With r²SCAN+rVV10, we obtain for methoxo(methyl)bis(methylcyclopentadienyl)hafnium adsorbed on α-cristobalite SiO2(101) with 4.9 single silanols per nm² (1.63 nm² cell) a shortest distance from the molecule's O to the surface's H of 1.59 angstrom, a maximum Hf-O bond elongation upon adsorption of 4 % and a net Bader charge of the adsorbed molecule of 0.07 e.